Relaxed structures from a DFT study of the reaction Al-N + NH3 → Al-NH2 + H-N of one molecule with one Al-N bond in amorphous Al3O3N

They can include metastable forms, forms that only their symmetry keeps from distorting, and reference structures, such as a clean host or a free molecule. Many lattices were held, and may come from another functional. Learned potentials proposed many of the starting structures, and made any amorphous part.

A cell of the film with the gas or its products, at a minimum along the reaction's path (48 Al, 3 H, 17 N and 48 O atoms), relaxed in r2SCAN+rVV10:
116
Lattice="10.8304 -0.0225 -0.1457 -0.0193 10.6242 0.0151 -0.1452 0.0149 10.4436" pbc="T T T"
O 9.413 3.356 -0.004
Al 5.211 8.869 0.01
Al 8.234 7.303 0.091
Al 2.074 9.008 0.083
Al 9.09 10.49 0.228
Al 0.391 5.932 0.34
O 3.624 8.089 0.346
Al 1.409 1.233 0.36
O 7.489 5.456 0.354
O 6.771 2.677 0.61
O 0.94 7.547 0.592
O 9.274 8.714 0.609
Al 5.897 6.119 0.677
O 5.381 10.527 0.651
N 6.526 7.842 0.91
Al 3.791 0.724 1.343
N 4.317 5.548 1.422
O 8.2 0.723 1.451
O 4.588 2.264 1.674
Al 10.757 8.544 1.659
O 1.428 9.572 1.665
Al 9.762 3.637 1.772
O 0.041 5.089 1.868
O 2.132 1.531 1.966
Al 3.976 3.859 2.14
Al 6.503 2.706 2.451
Al 6.794 8.005 2.705
O 3.937 10.124 2.696
O 10.038 9.78 2.783
O 10.69 2.575 2.854
O 2.385 4.115 2.906
O 10.666 7.278 2.926
Al 8.515 0.007 2.97
N 8.255 3.569 2.958
Al 2.457 9.152 3.023
Al 1.096 5.957 3.144
Al 4.057 6.439 3.065
O 7.953 6.728 3.193
Al 1.603 2.571 3.294
O 5.397 3.875 3.285
N 2.483 7.318 3.302
N 7.05 9.609 3.537
O 5.398 7.46 3.589
O 6.263 1.424 3.756
Al 5.342 10.417 3.751
Al 7.91 5.069 4.025
Al 9.424 7.166 4.123
Al 9.369 2.607 4.274
O 9.335 0.809 4.418
O 1.583 9.927 4.357
Al 10.602 10.035 4.487
N 4.029 5.697 4.808
O 9.362 5.596 4.945
O 1.099 5.736 4.947
Al 5.082 4.253 4.992
O 2.162 2.111 5.057
Al 2.574 6.713 5.144
N 9.285 8.686 5.124
O 6.588 5.266 5.159
O 10.6 3.307 5.331
Al 5.568 6.766 5.325
Al 7.591 9.365 5.283
N 4.355 10.423 5.366
Al 6.578 1.752 5.503
O 7.938 2.896 5.605
Al 3.692 1.47 5.819
O 6.303 8.325 5.948
Al 2.425 9.784 5.971
N 5.039 2.721 6.136
Al -0.038 5.049 6.182
N 7.046 0.176 6.421
Al 1.03 2.615 6.443
N 2.738 8.021 6.459
O 0.568 9.855 6.495
Al 10.102 8.59 6.697
Al 5.479 9.745 6.731
O 5.122 6.415 7.042
O 2.893 0.606 7.217
Al 8.185 3.533 7.246
N 10.712 6.926 7.178
O 1.413 4.149 7.268
O 9.7 4.405 7.55
O 7.765 6.138 7.589
O 0.358 1.602 7.693
Al 8.161 0.442 7.841
Al 1.495 7.626 7.837
Al 4.065 7.572 7.803
O 9.429 9.825 7.805
O 8.725 2.069 8.109
Al 5.094 2.974 8.079
Al 9.405 6.042 8.099
H 7.496 7.565 8.06
Al 6.193 5.642 8.167
Al 0.271 10.562 8.341
N 6.709 3.867 8.4
N 4.768 9.223 8.446
O 2.759 6.801 8.683
H 8.418 8.781 8.673
Al 3.784 0.237 8.758
O 3.719 3.713 8.788
O 1.224 9.091 8.838
O 5.203 1.377 8.856
Al 2.034 3.976 8.944
N 7.603 8.195 8.887
H 6.81 8.836 8.911
Al 10.232 2.317 9.116
O 7.592 0.159 9.49
O 5.107 6.281 9.485
O 9.528 6.292 9.831
N 10.49 0.596 9.93
O 1.055 2.807 9.875
Al 7.555 3.84 10.111
N 2.709 0.221 10.228
O 1.753 5.239 10.192
Al 6.32 1.081 10.324
Al 3.277 6.29 10.312

A cell of the film with the gas or its products, at a minimum along the reaction's path (48 Al, 3 H, 17 N and 48 O atoms), relaxed in r2SCAN+rVV10:
116
Lattice="10.8304 -0.0225 -0.1457 -0.0193 10.6242 0.0151 -0.1452 0.0149 10.4436" pbc="T T T"
Al 6.668 0.925 0.046
O 9.422 3.25 0.098
Al 8.276 7.005 0.139
Al 2.203 8.99 0.068
Al 9.116 10.27 0.24
O 3.734 8.069 0.349
Al 0.529 5.852 0.408
Al 1.426 1.117 0.476
O 1.073 7.495 0.513
O 9.303 8.493 0.494
O 6.795 2.604 0.661
O 7.477 5.289 0.653
O 5.413 10.47 0.653
Al 5.886 6.041 0.808
N 6.599 7.772 0.822
O 8.076 0.535 1.383
Al 3.865 0.682 1.396
N 4.288 5.499 1.517
O 1.504 9.52 1.641
Al -0.001 8.512 1.672
O 4.624 2.237 1.782
Al 9.801 3.612 1.845
O 0.144 4.999 1.93
O 2.164 1.484 2.076
Al 3.981 3.823 2.229
Al 6.497 2.702 2.499
Al 6.819 7.994 2.62
O 10.055 9.839 2.551
O 4.003 10.047 2.723
O -0.046 7.258 2.926
O 10.711 2.574 2.967
N 8.266 3.553 3.014
O 2.411 4.092 3.034
Al 2.5 9.11 3.029
Al 8.477 10.587 2.983
Al 4.064 6.382 3.124
O 8.027 6.757 3.111
Al 1.171 5.868 3.201
Al 1.617 2.542 3.385
O 5.42 3.867 3.384
N 2.52 7.287 3.364
O 5.496 7.294 3.503
N 7.073 9.536 3.583
O 6.316 1.37 3.777
Al 5.361 10.371 3.822
Al 7.937 5.122 3.987
Al 9.554 7.181 3.958
Al 9.345 2.601 4.34
O 1.614 9.948 4.319
Al 10.652 10.059 4.326
O 9.346 0.796 4.364
N 4.042 5.708 4.928
O 9.392 5.682 4.866
N 9.494 8.732 4.872
O 1.098 5.733 5.017
Al 5.133 4.283 5.082
O 2.085 2.168 5.188
O 6.659 5.337 5.209
Al 2.564 6.727 5.2
Al 7.663 8.917 5.243
Al 5.524 6.778 5.335
N 4.302 10.565 5.372
Al 6.509 1.775 5.508
O 10.474 3.362 5.472
O 7.905 2.827 5.662
O 5.96 8.472 5.7
Al 3.636 1.56 5.926
Al 2.39 9.828 5.988
Al 10.688 5.155 6.135
N 5.044 2.769 6.198
H 7.967 6.875 6.349
Al 0.92 2.669 6.548
N 2.78 8.059 6.465
O 0.607 9.844 6.51
Al 9.977 8.527 6.622
N 6.854 0.339 6.715
N 8.146 7.808 6.743
Al 5.334 9.756 6.702
O 5.33 6.524 7.147
O 2.921 0.625 7.308
Al 8.155 3.482 7.289
O 9.276 4.792 7.386
N -0.071 6.96 7.377
H 6.292 0.759 7.525
O 1.194 4.171 7.463
H 7.493 7.916 7.511
O 0.347 1.594 7.794
Al 4.07 7.596 7.789
O 9.477 9.826 7.761
Al 8.263 0.385 7.933
Al 1.515 7.662 7.856
O 8.738 2.076 8.217
Al 5.141 3.002 8.151
Al 9.33 6.322 8.244
Al 0.309 10.501 8.301
Al 6.226 5.76 8.424
N 4.777 9.222 8.442
N 6.747 3.976 8.454
O 3.639 3.535 8.742
O 2.794 6.799 8.688
Al 3.85 0.276 8.829
O 5.348 1.369 8.875
O 7.641 6.713 8.872
O 1.329 9.119 8.86
Al 1.995 3.877 9.043
Al 10.243 2.186 9.284
O 7.608 10.572 9.508
O 5.021 6.082 9.639
N 10.508 0.466 10.001
O 1.041 2.727 10.031
O 9.663 6.057 9.964
Al 7.583 3.791 10.2
N 2.776 0.23 10.293
O 1.872 5.153 10.268
Al 3.307 6.274 10.344
Al 5.177 8.849 10.367

A cell of the film after the reaction (48 Al, 3 H, 17 N and 48 O atoms), relaxed in r2SCAN+rVV10:
116
Lattice="10.8304 -0.0225 -0.1457 -0.0193 10.6242 0.0151 -0.1452 0.0149 10.4436" pbc="T T T"
Al 6.648 0.927 0.029
O 9.419 3.24 0.097
Al 8.292 6.981 0.148
Al 2.229 8.991 0.083
Al 9.098 10.225 0.216
O 3.769 8.074 0.307
Al 0.554 5.86 0.416
Al 1.428 1.122 0.477
O 1.087 7.509 0.514
O 9.317 8.468 0.53
O 6.793 2.604 0.647
O 7.487 5.272 0.666
O 5.412 10.469 0.689
Al 5.893 6.024 0.814
N 6.612 7.754 0.797
O 8.105 0.532 1.34
Al 3.859 0.691 1.409
N 4.283 5.505 1.528
Al 0.02 8.524 1.7
O 1.547 9.514 1.677
O 4.608 2.251 1.774
Al 9.817 3.625 1.843
O 0.173 5.006 1.935
O 2.154 1.473 2.082
Al 3.986 3.829 2.249
Al 6.546 2.752 2.473
Al 6.867 7.97 2.594
O 10.077 9.854 2.581
O 4.013 10.09 2.804
Al 8.486 -0.007 2.944
O 10.7 2.571 2.975
N 8.287 3.591 3.002
O -0.014 7.271 2.955
O 2.413 4.086 3.053
Al 4.084 6.401 3.131
O 8.085 6.741 3.055
Al 2.516 9.133 3.092
Al 1.185 5.87 3.221
Al 1.606 2.538 3.389
O 5.427 3.85 3.401
N 2.539 7.306 3.387
O 5.555 7.255 3.478
N 7.124 9.493 3.537
O 6.524 1.374 3.62
Al 5.503 10.423 3.723
Al 7.96 5.149 3.964
Al 9.561 7.201 3.969
Al 9.29 2.602 4.344
Al 10.624 10.049 4.348
O 9.339 0.793 4.382
O 1.631 9.974 4.409
N 4.069 5.736 4.936
O 9.411 5.686 4.864
N 9.486 8.726 4.907
O 1.117 5.717 5.038
Al 5.168 4.312 5.098
O 2.068 2.155 5.199
O 6.693 5.356 5.197
Al 2.577 6.726 5.209
N 4.834 0.329 5.348
Al 5.56 6.8 5.328
Al 7.628 8.984 5.282
Al 6.332 1.661 5.443
O 10.427 3.328 5.491
O 7.807 2.726 5.654
O 5.861 8.512 5.67
H 8.125 0.433 5.763
Al 3.656 1.612 5.907
Al 10.678 5.132 6.137
Al 2.164 9.793 6.137
N 5.025 2.857 6.235
H 7.988 6.788 6.277
N 7.335 0.076 6.361
N 2.734 8.081 6.466
Al 0.885 2.638 6.558
O 0.461 9.853 6.565
N 8.084 7.728 6.677
Al 9.898 8.473 6.672
Al 5.514 9.878 6.703
O 2.964 0.499 7.184
O 5.354 6.549 7.151
Al 8.115 3.41 7.262
O 9.253 4.725 7.382
N -0.089 6.92 7.41
O 1.172 4.141 7.467
H 7.434 7.783 7.451
Al 4.099 7.666 7.725
O 0.36 1.547 7.822
Al 1.507 7.606 7.897
O 9.45 9.691 7.937
Al 8.238 0.302 7.965
O 8.716 2.005 8.217
Al 5.146 2.985 8.155
Al 9.327 6.239 8.266
Al 6.233 5.743 8.415
N 4.854 9.264 8.402
Al 0.246 10.455 8.39
N 6.751 3.959 8.456
O 3.602 3.418 8.748
O 2.864 6.806 8.654
Al 3.873 0.274 8.799
O 5.369 1.343 8.847
O 7.66 6.682 8.875
O 1.358 9.105 8.857
Al 1.981 3.849 9.044
Al 10.219 2.169 9.299
O 7.546 10.502 9.514
O 5.037 5.995 9.649
N 10.503 0.447 10.03
O 1.013 2.728 10.049
O 9.679 6.027 9.985
Al 7.585 3.789 10.188
O 1.883 5.169 10.226
N 2.785 0.236 10.276
Al 3.341 6.265 10.317
Al 5.218 8.861 10.355

A cell of the film after the reaction (48 Al, 3 H, 17 N and 48 O atoms), relaxed in r2SCAN+rVV10:
116
Lattice="10.8304 -0.0225 -0.1457 -0.0193 10.6242 0.0151 -0.1452 0.0149 10.4436" pbc="T T T"
Al 6.669 0.913 -0.012
Al 8.245 7.071 -0.032
Al 5.334 8.834 -0.034
O 9.438 3.233 0.099
Al 2.166 9.025 0.101
Al 9.102 10.226 0.07
O 7.516 5.374 0.207
Al 0.534 5.884 0.387
O 3.715 8.144 0.362
Al 1.399 1.128 0.489
O 9.316 8.498 0.474
O 1.093 7.502 0.621
O 6.82 2.567 0.681
O 5.409 10.508 0.696
Al 5.859 5.884 0.889
N 6.589 7.707 0.853
O 8.171 0.509 1.258
Al 3.826 0.765 1.302
O 4.376 2.491 1.342
N 4.072 5.631 1.571
Al 10.784 8.46 1.606
O 1.415 9.6 1.654
Al 10.027 3.573 1.79
O 0.12 5.079 1.894
O 2.197 1.548 2.067
Al 3.579 3.952 2.142
H 7.384 4.806 2.126
Al 5.846 2.793 2.313
N 6.396 4.643 2.269
Al 6.824 7.976 2.661
O 9.993 9.697 2.712
O 3.925 10.206 2.71
H 7.963 3.112 2.77
O 10.778 2.398 2.906
O 10.696 7.234 2.913
Al 8.474 10.608 2.874
N 8.691 3.721 3.137
O 2.103 4.189 3.073
H 6.085 5.087 3.129
Al 2.437 9.239 3.055
Al 1.121 5.902 3.244
Al 3.997 6.544 3.155
O 7.988 6.747 3.272
N 2.448 7.424 3.43
Al 1.647 2.505 3.46
N 7.042 9.611 3.492
O 6.271 1.502 3.611
O 4.6 3.439 3.554
O 5.453 7.413 3.593
Al 5.351 10.429 3.739
Al 9.475 7.218 4.124
Al 7.996 5.123 4.174
O 9.316 0.777 4.338
Al 9.51 2.553 4.376
O 1.555 10.028 4.381
Al 10.573 10.027 4.424
N 4.008 5.788 4.937
Al 4.878 4.209 5.109
O 6.516 5.159 5.116
O 9.371 5.722 5.066
O 1.078 5.805 5.071
N 9.323 8.722 5.125
O 2.186 2.145 5.212
Al 2.536 6.803 5.226
Al 7.611 9.369 5.237
Al 6.579 1.755 5.433
O 10.639 3.354 5.426
Al 5.59 6.746 5.392
N 4.402 10.44 5.377
O 7.991 2.836 5.601
Al 3.743 1.467 5.905
O 6.354 8.31 5.924
Al 2.399 9.83 6.028
N 5.102 2.692 6.214
Al -0.082 5.148 6.316
N 7.08 0.18 6.354
N 2.727 8.077 6.529
O 0.579 9.879 6.55
Al 1.043 2.667 6.576
Al 10.097 8.619 6.725
Al 5.537 9.728 6.75
O 5.272 6.46 7.186
O 2.938 0.581 7.272
Al 8.151 3.439 7.269
N 10.697 6.97 7.25
O 1.243 4.199 7.463
O 9.386 4.649 7.453
Al 8.138 0.347 7.833
O 0.351 1.616 7.791
Al 4.067 7.603 7.806
Al 1.495 7.647 7.91
O 9.432 9.786 7.86
Al 5.17 2.954 8.13
O 8.69 2.016 8.211
Al 9.354 6.214 8.231
N 6.758 3.971 8.398
Al 0.284 10.536 8.375
Al 6.273 5.799 8.476
N 4.814 9.215 8.457
O 7.729 6.898 8.565
O 3.623 3.456 8.656
O 2.785 6.83 8.731
Al 3.877 0.266 8.809
O 5.357 1.353 8.909
O 1.247 9.099 8.901
Al 2.023 3.872 9.05
Al 10.225 2.198 9.255
O 7.535 10.5 9.428
O 5.002 6.028 9.694
O 9.69 6.111 9.924
N 10.503 0.489 9.985
O 1.023 2.746 10.042
Al 7.59 3.728 10.127
N 2.734 0.24 10.247
O 1.864 5.16 10.244
Al 3.287 6.343 10.387

A cell of the film with the gas or its products, at a minimum along the reaction's path (48 Al, 3 H, 17 N and 48 O atoms), relaxed in r2SCAN+rVV10:
116
Lattice="10.8304 -0.0225 -0.1457 -0.0193 10.6242 0.0151 -0.1452 0.0149 10.4436" pbc="T T T"
Al 8.252 7.118 0.002
Al 5.264 8.851 -0.033
Al 6.567 1.033 0.082
O 9.487 3.35 0.115
Al 2.107 8.946 0.137
Al 9.011 10.335 0.249
Al 0.554 5.84 0.426
O 3.671 8.065 0.408
O 9.265 8.549 0.388
Al 1.369 1.095 0.55
O 7.519 5.42 0.525
O 6.844 2.762 0.733
O 1.018 7.463 0.699
O 5.34 10.492 0.696
Al 5.933 6.134 0.782
N 6.61 7.857 0.878
Al 3.765 0.588 1.349
O 7.992 0.655 1.337
O 4.376 2.277 1.308
N 4.378 5.563 1.522
Al 10.631 8.499 1.549
O 1.266 9.552 1.653
Al 9.94 3.697 1.847
O 0.216 5.1 1.997
Al 4.062 3.817 2.062
O 2.117 1.332 2.175
Al 6.954 2.96 2.524
O 3.778 9.802 2.647
O 9.704 9.793 2.575
H 4.738 1.725 2.705
Al 6.763 8.103 2.698
Al 8.18 0.269 3.018
N 8.508 3.819 3.036
O 2.62 3.931 3.04
O 10.616 7.381 2.958
Al 2.257 9.008 2.993
O -0.046 2.625 3.094
Al 4.045 6.436 3.118
O 5.525 3.769 3.248
Al 1 6.077 3.279
O 7.904 6.862 3.291
Al 1.684 2.524 3.42
N 2.446 7.236 3.401
N 4.582 1.244 3.641
O 5.316 7.607 3.632
N 6.874 9.682 3.625
H 3.564 1.15 3.686
O 7.063 1.635 3.691
Al 5.003 9.98 3.918
Al 8.009 5.218 4.1
Al 9.387 7.322 4.166
Al 10.435 10.066 4.188
H 4.864 1.991 4.269
O 1.382 9.775 4.343
O 9.401 0.87 4.361
Al 9.462 2.674 4.357
N 4.123 5.682 4.853
Al 5.188 4.239 4.977
O 1.1 5.668 5.032
O 9.406 5.778 5.005
N 9.304 8.838 5.135
O 2.145 2.047 5.211
O 6.656 5.314 5.206
Al 2.599 6.574 5.231
Al 7.566 9.426 5.32
Al 5.585 6.795 5.39
Al 6.78 1.767 5.48
O 10.629 3.353 5.484
N 4.122 10.249 5.625
O 8.071 2.935 5.706
Al 2.322 9.579 5.906
Al 3.692 1.455 6.028
O 6.326 8.349 5.993
N 5.173 2.681 6.096
Al -0.093 5.117 6.306
N 7.024 0.202 6.462
N 2.691 7.882 6.508
Al 1.036 2.593 6.617
Al 10.15 8.713 6.709
O 0.737 9.862 6.722
Al 5.477 9.729 6.87
O 5.211 6.489 7.138
N 10.661 7.007 7.206
Al 8.203 3.497 7.354
O 1.298 4.138 7.499
O 9.433 4.701 7.49
O 3.021 1.132 7.581
O 0.274 1.595 7.848
O 9.423 9.835 7.849
Al 8.128 0.386 7.942
Al 1.456 7.616 7.921
Al 4.022 7.584 7.857
Al 5.182 3.023 8.141
O 8.659 2.071 8.309
Al 9.384 6.263 8.261
N 6.787 4.071 8.442
Al 6.263 5.861 8.365
N 4.725 9.243 8.514
Al 0.274 10.523 8.477
O 7.729 6.881 8.631
O 3.788 3.788 8.775
O 2.738 6.804 8.771
Al 3.865 0.377 8.93
O 5.36 1.468 9.011
O 1.156 9.009 8.989
Al 2.1 3.856 9.087
Al 10.247 2.221 9.297
O 7.49 10.587 9.529
O 5.084 6.291 9.612
O 9.681 6.092 9.972
N 10.436 0.524 10.075
O 1.09 2.708 10.06
Al 7.636 3.867 10.169
N 2.658 0.144 10.295
O 1.906 5.136 10.327
Al 3.34 6.277 10.372

A cell of the film with the gas or its products, at a minimum along the reaction's path (48 Al, 3 H, 17 N and 48 O atoms), relaxed in r2SCAN+rVV10:
116
Lattice="10.8304 -0.0225 -0.1457 -0.0193 10.6242 0.0151 -0.1452 0.0149 10.4436" pbc="T T T"
Al 8.279 7.117 0.007
Al 5.304 8.864 -0.046
Al 6.561 1.038 0.055
O 9.493 3.354 0.114
Al 2.147 8.977 0.169
Al 9.028 10.353 0.245
O 3.711 8.092 0.42
O 9.279 8.562 0.421
Al 1.399 1.127 0.519
O 7.537 5.411 0.529
Al 0.568 5.854 0.456
O 6.847 2.752 0.694
O 1.05 7.476 0.725
O 5.381 10.483 0.702
Al 5.943 6.11 0.78
N 6.631 7.833 0.842
Al 3.844 0.66 1.342
O 8.011 0.67 1.335
O 4.464 2.297 1.376
N 4.376 5.595 1.546
Al 10.672 8.538 1.567
O 1.327 9.57 1.687
Al 9.916 3.702 1.857
O 0.212 5.111 2.028
O 2.095 1.389 2.137
Al 4.078 3.839 2.054
Al 6.86 2.913 2.501
Al 6.853 8.069 2.636
O 9.766 9.836 2.586
O 3.839 9.944 2.715
Al 8.184 0.26 3.003
O 10.755 2.615 2.97
N 8.45 3.757 3.026
O 10.62 7.403 2.959
O 2.633 3.932 3.055
Al 4.036 6.458 3.135
Al 2.291 9.125 3.077
O 5.525 3.833 3.27
Al 1.015 6.126 3.296
O 7.909 6.807 3.266
Al 1.647 2.531 3.43
N 2.466 7.317 3.432
H 3.49 0.949 3.526
H 5.053 1.501 3.604
O 5.312 7.685 3.578
N 6.952 9.615 3.591
O 6.874 1.56 3.664
H 3.81 2.562 3.686
Al 5.079 9.525 3.928
N 4.104 1.631 3.968
Al 8.002 5.173 4.098
Al 9.384 7.315 4.155
Al 10.464 10.101 4.222
O 9.34 0.874 4.364
Al 9.428 2.676 4.359
O 1.434 9.905 4.423
N 4.147 5.734 4.872
Al 5.186 4.233 5.013
O 9.406 5.772 4.981
O 1.121 5.721 5.051
N 9.34 8.83 5.124
O 6.674 5.302 5.239
O 2.036 2.09 5.258
Al 2.611 6.662 5.26
Al 7.622 9.434 5.304
Al 6.704 1.742 5.476
O 10.553 3.4 5.494
Al 5.631 6.763 5.454
N 4.295 10.137 5.497
O 8.017 2.909 5.674
Al 3.755 1.423 5.815
O 6.412 8.304 5.964
Al 2.401 9.755 6.088
N 5.178 2.698 6.174
Al 10.725 5.138 6.169
N 7.059 0.185 6.452
N 2.704 7.96 6.548
Al 0.965 2.647 6.601
Al 10.14 8.696 6.717
Al 5.534 9.696 6.842
O 0.698 9.833 6.757
O 5.224 6.495 7.174
N 10.668 7.002 7.226
O 3.009 0.639 7.293
Al 8.178 3.492 7.321
O 1.225 4.186 7.508
O 9.379 4.724 7.47
Al 8.142 0.388 7.93
O 0.322 1.6 7.854
Al 4.023 7.593 7.865
Al 1.459 7.651 7.937
O 9.411 9.81 7.872
Al 5.182 3.004 8.114
O 8.688 2.076 8.273
Al 9.385 6.261 8.273
N 6.781 4.055 8.449
Al 6.275 5.845 8.392
N 4.788 9.208 8.508
Al 0.268 10.515 8.474
O 7.733 6.877 8.649
O 3.703 3.643 8.691
Al 3.858 0.298 8.843
O 2.741 6.816 8.787
O 5.314 1.425 8.96
O 1.179 9.029 9.028
Al 2.058 3.888 9.077
Al 10.249 2.227 9.293
O 7.505 10.615 9.524
O 5.067 6.207 9.629
O 9.702 6.105 9.984
N 10.457 0.53 10.068
O 1.075 2.74 10.054
Al 7.648 3.862 10.161
N 2.709 0.183 10.282
O 1.923 5.146 10.348
Al 3.339 6.311 10.397

A cell of the film with the gas or its products, at a minimum along the reaction's path (48 Al, 3 H, 17 N and 48 O atoms), relaxed in r2SCAN+rVV10:
116
Lattice="10.8304 -0.0225 -0.1457 -0.0193 10.6242 0.0151 -0.1452 0.0149 10.4436" pbc="T T T"
Al 6.413 1.032 0
O 9.55 3.403 0.072
Al 8.174 7.105 0.06
Al 2.106 8.905 0.163
Al 0.488 6.015 0.436
O 3.63 8.014 0.439
O 7.449 5.376 0.522
O 9.137 8.603 0.515
O 5.271 10.392 0.543
Al 1.314 0.989 0.581
O 7.022 2.683 0.656
O 0.876 7.635 0.743
Al 5.837 6.065 0.754
N 6.525 7.784 0.84
O 7.865 0.398 1.112
Al 3.791 0.595 1.315
O 4.704 2.097 1.314
N 4.258 5.365 1.439
Al 10.578 8.729 1.614
O 1.271 9.707 1.692
Al 10.126 3.787 1.784
O 0.391 5.192 2.006
O 2.241 1.46 2.054
Al 4.398 3.611 2.087
Al 7.297 2.992 2.399
Al 6.652 8.055 2.638
Al 8.242 -0.011 2.703
O 3.805 10.01 2.712
O 9.858 10.022 2.847
H 5.663 1.467 2.894
Al 3.9 6.491 2.946
O 10.411 7.496 2.916
O 0.167 2.681 3.013
N 8.715 3.973 2.965
O 5.889 3.792 3.135
Al 2.281 9.196 3.052
Al 0.848 6.336 3.274
O 7.779 6.855 3.291
N 2.351 7.38 3.329
O 8.064 1.591 3.488
Al 1.893 2.392 3.49
O 3.409 3.355 3.55
O 5.199 7.606 3.508
N 6.897 9.645 3.539
N 5.512 1.292 3.895
Al 5.04 10.072 3.942
H 4.668 1.852 4.021
Al 9.615 2.617 4.125
Al 7.903 5.182 4.113
Al 9.236 7.363 4.169
O 1.489 9.873 4.458
Al 10.57 10.165 4.588
N 3.97 5.746 4.707
Al 4.859 4.173 4.762
Al 7.039 1.47 4.999
O 0.975 5.838 4.992
O 10.183 1.167 5.062
O 6.47 5.255 5.133
O 9.222 5.887 5.082
Al 2.517 6.713 5.155
N 9.242 8.848 5.192
O 1.981 1.99 5.279
Al 5.466 6.733 5.295
Al 7.503 9.311 5.254
O 10.373 3.567 5.385
N 4.15 10.325 5.574
O 7.649 2.928 5.672
O 6.204 8.313 5.887
Al 3.502 1.436 6.074
Al 10.602 5.171 6.138
Al 2.338 9.722 6.105
N 7.045 0.157 6.302
H 5.628 2.531 6.326
N 4.674 2.919 6.334
Al 0.545 2.413 6.391
N 2.651 7.942 6.503
O 0.558 9.767 6.683
Al 10.017 8.615 6.795
Al 5.451 9.733 6.804
O 5.148 6.448 7.075
Al 8.011 3.492 7.27
N 10.617 6.939 7.276
O 2.773 0.556 7.437
O 1.093 3.968 7.403
O 9.235 4.708 7.486
Al 8.117 0.443 7.765
Al 3.991 7.571 7.792
O 0.187 1.521 7.868
Al 1.439 7.569 7.909
O 9.329 9.765 7.962
O 8.62 2.111 8.225
Al 4.943 3.198 8.3
Al 6.25 5.885 8.291
Al 9.312 6.222 8.313
N 6.655 4.068 8.45
N 4.725 9.182 8.451
Al 0.252 10.466 8.473
O 7.681 6.906 8.645
O 2.747 6.729 8.7
Al 3.775 0.212 8.892
O 5.072 1.539 8.952
Al 1.797 3.794 9.009
O 1.168 8.972 8.965
O 3.577 4.013 9.076
O 7.325 0.061 9.262
Al 10.193 2.168 9.283
O 5.072 6.219 9.559
O 9.581 6.146 10.043
N 10.36 0.46 10.065
O 1.033 2.606 10.07
Al 7.679 3.883 10.099
O 1.605 5.159 10.132
Al 3.352 5.725 10.052
N 2.618 0.11 10.286
Al 8.71 10.271 10.33
Al 5.028 8.756 10.36

A cell of the film after the reaction (48 Al, 3 H, 17 N and 48 O atoms), relaxed in r2SCAN+rVV10:
116
Lattice="10.8304 -0.0225 -0.1457 -0.0193 10.6242 0.0151 -0.1452 0.0149 10.4436" pbc="T T T"
Al 8.919 10.27 -0.075
Al 6.447 0.982 -0.009
O 9.485 3.36 -0.006
Al 8.206 7.111 0.04
Al 2.079 8.92 0.128
O 3.597 7.947 0.344
Al 0.476 5.979 0.426
Al 1.345 1.073 0.486
O 7.468 5.376 0.504
O 9.18 8.595 0.514
O 0.872 7.606 0.634
O 5.281 10.379 0.572
O 6.943 2.663 0.683
Al 5.878 6.078 0.736
N 6.545 7.804 0.816
O 7.915 0.423 1.139
Al 3.762 0.556 1.35
O 4.621 2.092 1.461
N 4.354 5.408 1.452
Al 10.639 8.682 1.599
Al 10.032 3.767 1.698
O 1.349 9.575 1.712
O 2.169 1.335 2.049
O 0.261 5.189 1.995
Al 4.242 3.664 2.119
Al 7.167 2.975 2.439
Al 6.693 8.071 2.611
Al 8.248 0.003 2.743
O 3.83 9.891 2.695
O 9.861 9.982 2.83
H 5.491 1.523 2.887
O 0.034 2.604 2.881
N 8.635 3.937 2.906
O 10.661 7.522 2.956
O 2.828 3.739 3.106
Al 4.04 6.294 3.068
O 7.972 6.949 3.127
Al 2.334 9.01 3.056
O 5.77 3.749 3.241
Al 0.952 6.176 3.317
Al 1.764 2.417 3.356
N 2.489 7.194 3.368
O 5.321 7.49 3.535
N 6.882 9.655 3.54
O 8.002 1.592 3.593
N 5.418 1.289 3.895
Al 5.029 10.067 3.94
Al 9.602 2.564 4.032
Al 8.093 5.317 3.968
H 4.598 1.857 4.105
Al 9.376 7.464 4.085
O 1.539 9.768 4.429
Al 10.636 10.135 4.557
N 4.184 5.573 4.814
O 9.442 5.939 4.9
O 10.236 1.146 4.991
Al 5.438 4.17 5.034
O 1.114 5.656 5.032
Al 6.885 1.481 5.054
O 6.766 5.456 5.106
O 1.969 2.012 5.174
Al 2.659 6.517 5.199
N 9.256 8.878 5.173
Al 7.519 9.333 5.249
Al 5.568 6.769 5.308
O 10.232 3.516 5.369
N 4.162 10.31 5.58
O 7.119 3.052 5.722
O 6.236 8.341 5.91
Al 3.455 1.421 6.04
Al 10.628 5.135 6.112
Al 2.38 9.641 6.066
N 7.049 0.162 6.311
Al 0.512 2.389 6.315
N 4.466 3.009 6.346
H 3.638 3.634 6.374
N 2.713 7.864 6.466
O 0.594 9.731 6.634
Al 10.037 8.599 6.764
Al 5.46 9.732 6.817
O 5.233 6.437 7.077
Al 7.919 3.512 7.228
N 10.624 6.926 7.246
O 9.127 4.76 7.348
O 2.759 0.528 7.411
O 1.011 3.998 7.392
Al 8.144 0.423 7.753
O 0.211 1.506 7.805
Al 4.027 7.514 7.796
Al 1.459 7.547 7.859
O 9.363 9.76 7.917
O 8.639 2.115 8.075
Al 4.959 3.109 8.262
Al 6.253 5.87 8.347
Al 9.296 6.215 8.266
Al 0.288 10.457 8.413
N 6.634 4.049 8.481
N 4.724 9.164 8.45
O 2.739 6.677 8.658
O 7.681 6.915 8.65
Al 3.772 0.203 8.862
O 5.129 1.461 8.941
O 1.214 8.974 8.902
Al 1.85 3.874 8.99
O 3.58 3.862 8.967
Al 10.2 2.181 9.188
O 7.401 0.061 9.282
O 5.048 6.281 9.56
N 10.403 0.472 10.01
O 1.009 2.669 10.009
O 9.588 6.103 9.991
Al 7.615 3.853 10.111
O 1.694 5.182 10.22
N 2.633 0.105 10.271
Al 3.3 6.085 10.255
Al 5.042 8.752 10.336
